| Compound | Space group | Case | Theory | Defect formation energy E$_f$ (E$_F$ at midgap, most favorable chemical potentials) [eV] |
|---|---|---|---|---|
| BaHfGe3O9 | P-6c2 | interstitial H | the study of a defect (r²SCAN, against HSE06's band edges) | 0.37 |